Simulation summary

PdIn$_2$ in Fm$\bar{3}$m / r2SCAN / G: 27 GPa / Young's modulus (Y): 73 GPa
Ca$_3$HgO$_2$(O$_2$)$_2$ in C2 / r2SCAN / G: 19 GPa / Young's modulus (Y): 54 GPa
Pt$_2$Te$_3$S in P$\bar{3}$m1 / r2SCAN+rVV10 / G: 32 GPa / Young's modulus (Y): 79 GPa
GaTe in R3m / r2SCAN / G: 13 GPa / Young's modulus (Y): 31 GPa
CaLa2O2 in I4/mmm / r2SCAN / G: 19 GPa / Young's modulus (Y): 48 GPa
Cu$_{14}$MgO$_{16}$ in P$\bar{1}$ / r2SCAN+U+rVV10 / G: 43 GPa / Young's modulus (Y): 116 GPa
La16ThScZn18Si18 in P-6 / r2SCAN / G: 61 GPa / Young's modulus (Y): 147 GPa
Ga$_2$SeS in P6$_3$mc / r2SCAN+rVV10 / G: 21 GPa / Young's modulus (Y): 52 GPa
NbNiPd$_2$ in I4/mmm / r2SCAN / G: 90 GPa / Young's modulus (Y): 238 GPa
Cs$_5$K$_{24}$ in I$\bar{4}$3m / r2SCAN / G: 1 GPa / Young's modulus (Y): 3 GPa
BaCdZnAs2 in Cmme / r2SCAN+rVV10 / G: 24 GPa / Young's modulus (Y): 63 GPa
La$_5$Cu$_3$Ga$_2$Si$_3$BrF in R3m / r2SCAN+rVV10 / G: 36 GPa / Young's modulus (Y): 93 GPa
Mg$_6$Zn$_{11}$As$_2$Te$_{14}$ in Fmm2 / r2SCAN / G: 19 GPa / Young's modulus (Y): 50 GPa
Cs$_2$TeS$_2$ in Cmc2$_1$ / r2SCAN+rVV10 / G: 10 GPa / Young's modulus (Y): 26 GPa
MoFe$_6$Sb$_4$ in I4/mmm / r2SCAN / G: 21 GPa / Young's modulus (Y): 59 GPa
GdVAs$_{30}$Te$_{16}$Se$_{32}$ in Cm / r2SCAN+rVV10 / G: 19 GPa / Young's modulus (Y): 46 GPa